Simulation summary

Compound, Symmetry, Case, Functional, Result
BeGeN2, I-42d, -, HSE, "complexity factor of the electrons in HSE06 2.2; electron mass in HSE06, in the lightest direction 0.31 mₑ; electron mass in HSE06, in the heaviest direction 0.42 mₑ; least vertical distance from the electrons' band to the next, near its edge, in HSE06 0.00 eV; assured complexity factor of the electrons in HSE06 1.4; assured density-of-states mass of the electrons in HSE06 0.47 mₑ"
K4IrCuSn9, Fmm2, -, r²SCAN+rVV10, magnetic moment 0.00 μB per atom
ScLiGeO4, P4122, -, r²SCAN, formation energy -2.67 eV per atom
TcTi11Pb12O35F, Fmm2, -, HSEsol, formation energy -2.36 eV per atom
ZnCu6Na4P16, I-43m, -, GGA-PBEsol, formation energy -0.16 eV per atom
Zn16Ge16AsN31, P1, -, r²SCAN, magnetic moment 0.00 μB per atom
orthorhombic tantalum(V) nitride, -, -, r²SCAN+rVV10, magnetic moment 0.00 μB per atom
Be2Ti2C3, R-3m, (01-18) surface, r²SCAN, work function 4.45 eV
V6Sc4C9, C2/m, -, r²SCAN, magnetic moment 0.00 μB per atom
VMg3S4, R-3m, -, r²SCAN+rVV10, density 3.08 g/cm³; energy above competing phases 13 meV/atom; cohesive energy 4.43 eV/atom
MoTiN2, Pmm2, (012) surface, r²SCAN, surface energy 2.90 J/m²
Au2Ta3C2, R-3m, -, r²SCAN, bulk modulus 221 GPa